First-principles data

Crystal; Method; Remark; Site-to-site jump frequency per path along the easiest direction at 25 °C [s⁻¹]; Site-to-site jump frequency per path along the easiest direction at 100 °C [s⁻¹]; Site-to-site jump frequency per path along the easiest direction at 250 °C [s⁻¹]; Site-to-site jump frequency per path along the easiest direction at 400 °C [s⁻¹]
single P adatom on the Cu(111) surface; transition-state theory on PBEsol with r2SCAN+rVV10's prefactor; "the same calculation in r2SCAN+rVV10 missed its lab check on barriers; only a scale, as the barrier is under 3 kT"; 2.7e+11; 4.7e+11; 9e+11; 1.3e+12